SiCl<sub>4</sub> on am-SiO<sub>2</sub> with a surface OH concentration of 4.1×10¹⁴ cm⁻², adsorbed without dissociation, 0.69/nm² by HSE06-D3//r2SCAN+rVV10 (remark: the same calculation in r2SCAN+rVV10 missed its lab check; one small patch, and a learned potential made the glass; the surface is metastable, as it has a lower form) → adsorption energy (negative if bound) -0.78 eV